Computed values

Task: estimate the r²SCAN result for RhPtAl2 (space group Pmmm).
Answer: formation energy -1.07 eV per atom

Q: What does PBEsol give for Zn2GeSiN4 (space group Pm, No. 6)?
A: The G_Hill is 90.77 GPa, the aggregate Young's modulus Y (VRH) is 231.0 GPa, the Poisson's ratio (Voigt–Reuss–Hill average) is 0.273, the longitudinal wave velocity of the polycrystalline aggregate is 7.313 km s⁻¹ and the polycrystalline shear wave velocity is 4.088 km s⁻¹.

Q: What does PBEsol give for Ti5W (space group P-1)?
A: The N(E) within ~0.2 eV of E_F is 1.336 states/eV per atom.

Q: What does HSE06 give for EuAgSeF (space group P4/nmm, No. 129) (+1% uniaxial strain parallel to [110])?
A: The lowest zone-center optical phonon frequency (negative if imaginary) is 44.35 1/cm.